We ran PET-MAD-S 1.6+D3(BJ) (machine-learned potential) on CdZn3Be2SeS3Te2 [P1] and found that its polycrystalline shear modulus in the Voigt-Reuss-Hill approximation is 32.80 GPa, its E_VRH is 84.22 GPa, its ω_max(Γ) of the simulation cell is 537.3 cm⁻¹, its ΔE_mix vs. P1 Be2Zn3CdSe4Te2 and P1 Be2Zn3CdS4Te2 is 9.873 meV atom⁻¹, its ν (Hill average) is 0.284 and its longitudinal sound speed in the polycrystalline material is 4.705 km s⁻¹.
We ran SevenNet-0+D3(BJ) (machine-learned potential) on NaSbOCl4 [C2/m] and found that its polycrystalline shear modulus in the Voigt-Reuss-Hill approximation is 11.78 GPa, its E_VRH is 30.33 GPa and its ν (Hill average) is 0.288.